Simulation summary

Task: estimate the r2SCAN+rVV10 result for B2 NiHf (remark: doubtful: it includes the strain energy of another functional's geometry).
Answer: E − E(P31m) 6.700 meV/atom